Calculated properties

We ran r²SCAN on PmMg9Cd6Bi11 [P1] and found that its average volume per atom is 31.7 Å³ per atom.
When Rb₃BiF₆ [#163] is calculated with r²SCAN, the average volume per atom is 24.4 Å³ per atom.
We ran r²SCAN+rVV10 on Ba2InS3Br [Amm2] and found that its average volume per atom is 30.6 Å³ per atom.
When Rb₂NiMnBr₆ [#225] is calculated with r²SCAN+U+rVV10, the average volume per atom is 28.4 Å³ per atom.